DFT results

With DD-r2SCANH, we obtain for Al2LiO6Ta (Pnnm) a calculated E_g of 6.6 eV.
Calculations on HgO (P3221) with MACE-MPA-0+D3(BJ) (machine-learned potential) yield a lowest q = 0 optical phonon frequency ν_opt (minus sign if imaginary) of 43.12 cm^-1.
Calculations on AuSn2 (Fm-3m) with DFT-PBEsol (remark: doubtful) yield a ⟨v_F⟩ of 9.556 10⁵ m/s.
With DFT-PBEsol, we obtain for KNaCdSe2 (I-4m2) a volume per atom of 27 Å3/atom.